Computed values

Compound  Symmetry  Case  Theory  Remark  Result
LiLa₂AuO₂Se₂  P4̄m2  -  PBEsol+D3  -  C33 104.2 GPa; C44 34.12 GPa; Voigt-Reuss-Hill Poisson ratio ν_VRH 0.301; longitudinal sound speed in the polycrystalline material 4.218 km s⁻¹; polycrystalline shear wave velocity 2.250 km s⁻¹; θD^el 283.3 K
MgCdHg2Se4  R3m  -  DFT (r2SCAN)  -  C33 79.13 GPa; C44 13.07 GPa; Voigt-Reuss-Hill Poisson ratio ν_VRH 0.365; longitudinal sound speed in the polycrystalline material 3.370 km s⁻¹; polycrystalline shear wave velocity 1.555 km s⁻¹; θD^el 170.6 K
Sr2PtCoSi2  P-4m2  -  optB88-vdW  doubtful: it relaxed to a cell whose proportions differ from the given one's by over 8%  C33 28.82 GPa; C44 31.82 GPa; Voigt-Reuss-Hill Poisson ratio ν_VRH 0.183; longitudinal sound speed in the polycrystalline material 3.495 km s⁻¹; polycrystalline shear wave velocity 2.178 km s⁻¹; θD^el 252.4 K
NaLi₂AcBi₂  P3̄m1  -  DFT (PBEsol)  -  C33 65.00 GPa; C44 30.56 GPa; Voigt-Reuss-Hill Poisson ratio ν_VRH 0.192; longitudinal sound speed in the polycrystalline material 3.216 km s⁻¹; polycrystalline shear wave velocity 1.987 km s⁻¹; θD^el 218.8 K
V₈Pt  I4/mmm  -  DFT (PBEsol)  -  C33 302.8 GPa; C44 63.11 GPa; Voigt-Reuss-Hill Poisson ratio ν_VRH 0.347; longitudinal sound speed in the polycrystalline material 6.086 km s⁻¹; polycrystalline shear wave velocity 2.946 km s⁻¹; θD^el 418.2 K
Mg₂GeTe₄  I4̄2m  -  hybrid DFT (HSE06)  -  C33 28.99 GPa; C44 16.31 GPa; Voigt-Reuss-Hill Poisson ratio ν_VRH 0.310; longitudinal sound speed in the polycrystalline material 2.925 km s⁻¹; polycrystalline shear wave velocity 1.536 km s⁻¹; θD^el 156.0 K
CsCdAs₃O₆  R3  -  DFT (PBEsol)  -  C33 75.81 GPa; C44 12.44 GPa; Voigt-Reuss-Hill Poisson ratio ν_VRH 0.303; longitudinal sound speed in the polycrystalline material 3.089 km s⁻¹; polycrystalline shear wave velocity 1.642 km s⁻¹; θD^el 201.6 K
Ir7Ni2  P-31m  -  DFT (PBEsol)  -  C33 655.8 GPa; C44 166.6 GPa; Voigt-Reuss-Hill Poisson ratio ν_VRH 0.270; longitudinal sound speed in the polycrystalline material 5.471 km s⁻¹; polycrystalline shear wave velocity 3.073 km s⁻¹; θD^el 428.9 K
BaMgAg2As2O8  P-3  -  DFT (PBEsol)  -  C33 113.8 GPa; C44 31.70 GPa; Voigt-Reuss-Hill Poisson ratio ν_VRH 0.322; longitudinal sound speed in the polycrystalline material 4.850 km s⁻¹; polycrystalline shear wave velocity 2.485 km s⁻¹; θD^el 348.6 K
Sc₅AuAg₄  P4/mmm  -  hybrid DFT (HSE06)  -  C33 126.5 GPa; C44 55.64 GPa; Voigt-Reuss-Hill Poisson ratio ν_VRH 0.307; longitudinal sound speed in the polycrystalline material 4.467 km s⁻¹; polycrystalline shear wave velocity 2.358 km s⁻¹; θD^el 288.7 K
VMo₅N₃  P3m1  -  DFT (PBEsol)  -  C33 491.2 GPa; C44 101.5 GPa; Voigt-Reuss-Hill Poisson ratio ν_VRH 0.360; longitudinal sound speed in the polycrystalline material 6.977 km s⁻¹; polycrystalline shear wave velocity 3.265 km s⁻¹; θD^el 484.6 K
TiMo₂Al₂  P4/mbm  -  DFT (r2SCAN)  -  C33 314.3 GPa; C44 127.3 GPa; Voigt-Reuss-Hill Poisson ratio ν_VRH 0.233; longitudinal sound speed in the polycrystalline material 7.222 km s⁻¹; polycrystalline shear wave velocity 4.263 km s⁻¹; θD^el 564.4 K
VMoP₂  P6₃/mmc  -  DFT (r2SCAN)  -  C33 444.9 GPa; C44 207.7 GPa; Voigt-Reuss-Hill Poisson ratio ν_VRH 0.217; longitudinal sound speed in the polycrystalline material 7.910 km s⁻¹; polycrystalline shear wave velocity 4.756 km s⁻¹; θD^el 652.5 K
Ca₂PdGa₃Al₄  P4̄m2  -  DFT (PBEsol)  -  C33 136.1 GPa; C44 27.11 GPa; Voigt-Reuss-Hill Poisson ratio ν_VRH 0.318; longitudinal sound speed in the polycrystalline material 5.027 km s⁻¹; polycrystalline shear wave velocity 2.599 km s⁻¹; θD^el 323.8 K
SiSb  R3m  -  r2SCAN+D3(BJ)  -  C33 25.33 GPa; C44 11.68 GPa; Voigt-Reuss-Hill Poisson ratio ν_VRH 0.209
ZnAlSbSe  R3m  fixed CdAlSbSe cell  PET-OMat-S (machine-learned potential)  -  C33 73.35 GPa; Voigt-Reuss-Hill Poisson ratio ν_VRH 0.190; longitudinal sound speed in the polycrystalline material 3.820 km s⁻¹; polycrystalline shear wave velocity 2.363 km s⁻¹; θD^el 249.9 K
Sc5Zn4Al  P4/mmm  -  DFT (PBEsol)  -  C33 110.4 GPa; C44 77.97 GPa; Voigt-Reuss-Hill Poisson ratio ν_VRH 0.258; longitudinal sound speed in the polycrystalline material 5.610 km s⁻¹; polycrystalline shear wave velocity 3.205 km s⁻¹; θD^el 403.5 K
SnGe3O6  R3  -  r2SCAN+rVV10  -  C33 35.42 GPa; C44 7.22 GPa; Voigt-Reuss-Hill Poisson ratio ν_VRH 0.288
Mo5W4Al  P4/mmm  -  DFT (PBEsol)  -  C33 393.8 GPa; C44 94.59 GPa; Voigt-Reuss-Hill Poisson ratio ν_VRH 0.310; longitudinal sound speed in the polycrystalline material 5.577 km s⁻¹; polycrystalline shear wave velocity 2.925 km s⁻¹; θD^el 391.5 K
Mg2PbCl6  P-31m  -  DFT (r2SCAN)  -  C33 46.85 GPa; C44 20.38 GPa; Voigt-Reuss-Hill Poisson ratio ν_VRH 0.318; longitudinal sound speed in the polycrystalline material 4.197 km s⁻¹; polycrystalline shear wave velocity 2.166 km s⁻¹; θD^el 246.7 K
MgTiN₂  R3̄m  -  DFT (PBEsol)  -  C33 427.1 GPa; C44 134.4 GPa; Voigt-Reuss-Hill Poisson ratio ν_VRH 0.194; longitudinal sound speed in the polycrystalline material 10.02 km s⁻¹; polycrystalline shear wave velocity 6.174 km s⁻¹; θD^el 951.7 K
TeBiCl  P3m1  -  rev-vdW-DF2  -  C33 25.25 GPa; C44 11.41 GPa; Voigt-Reuss-Hill Poisson ratio ν_VRH 0.262
Pt₂Sn₅  R3̄m  -  DFT (PBEsol)  -  C33 126.8 GPa; C44 31.17 GPa; Voigt-Reuss-Hill Poisson ratio ν_VRH 0.350; longitudinal sound speed in the polycrystalline material 3.619 km s⁻¹; polycrystalline shear wave velocity 1.736 km s⁻¹; θD^el 203.2 K
HfNbN  P4/nmm  -  DFT (PBEsol)  -  C33 417.1 GPa; C44 106.0 GPa; Voigt-Reuss-Hill Poisson ratio ν_VRH 0.285; longitudinal sound speed in the polycrystalline material 5.711 km s⁻¹; polycrystalline shear wave velocity 3.132 km s⁻¹; θD^el 433.4 K
Sc₄CoCu₃  P4/mmm  -  DFT (LDA)  -  C33 159.2 GPa; C44 50.33 GPa; Voigt-Reuss-Hill Poisson ratio ν_VRH 0.332; longitudinal sound speed in the polycrystalline material 5.475 km s⁻¹; polycrystalline shear wave velocity 2.744 km s⁻¹; θD^el 368.4 K
TiNbInC  P3̄m1  -  DFT (PBEsol)  -  C33 277.1 GPa; C44 104.3 GPa; Voigt-Reuss-Hill Poisson ratio ν_VRH 0.219; longitudinal sound speed in the polycrystalline material 6.382 km s⁻¹; polycrystalline shear wave velocity 3.828 km s⁻¹; θD^el 510.4 K
Sn2NiF6  P-3  spins ferromagnetic  rVV10  -  C33 61.74 GPa; C44 21.62 GPa; maximum site-projected spin moment 1.675 μB; Voigt-Reuss-Hill Poisson ratio ν_VRH 0.278; longitudinal sound speed in the polycrystalline material 3.643 km s⁻¹; polycrystalline shear wave velocity 2.019 km s⁻¹
ordered Cs₀.₅Rb₀.₅MgBi  P4mm  -  DFT (PBEsol)  -  C33 22.90 GPa; C44 7.75 GPa; Voigt-Reuss-Hill Poisson ratio ν_VRH 0.236; longitudinal sound speed in the polycrystalline material 2.521 km s⁻¹; polycrystalline shear wave velocity 1.481 km s⁻¹; θD^el 147.4 K
SrAg₂Ga₃  P6/mmm  -  DFT (PBEsol)  -  C33 157.7 GPa; C44 36.07 GPa; Voigt-Reuss-Hill Poisson ratio ν_VRH 0.278; longitudinal sound speed in the polycrystalline material 4.031 km s⁻¹; polycrystalline shear wave velocity 2.237 km s⁻¹; θD^el 275.0 K
LiAgScAlS4  I-4  on the lattice of LiAgAlGaS4  DFT (r2SCAN)  -  C33 66.63 GPa; C44 17.73 GPa; Voigt-Reuss-Hill Poisson ratio ν_VRH 0.409; longitudinal sound speed in the polycrystalline material 5.096 km s⁻¹; polycrystalline shear wave velocity 1.998 km s⁻¹; θD^el 245.7 K
CdAl₂Te₄  P4̄2m  fixed ZnAl₂Te₄ cell  DFT (r2SCAN)  -  C33 56.76 GPa; C44 23.49 GPa; Voigt-Reuss-Hill Poisson ratio ν_VRH 0.314; longitudinal sound speed in the polycrystalline material 3.681 km s⁻¹; polycrystalline shear wave velocity 1.915 km s⁻¹; θD^el 203.6 K
ScTiPbN  P3̄m1  fixed ScTiSnN cell  DFT (PBEsol)  -  C33 261.1 GPa; C44 76.70 GPa; Voigt-Reuss-Hill Poisson ratio ν_VRH 0.258; longitudinal sound speed in the polycrystalline material 5.521 km s⁻¹; polycrystalline shear wave velocity 3.154 km s⁻¹; θD^el 420.4 K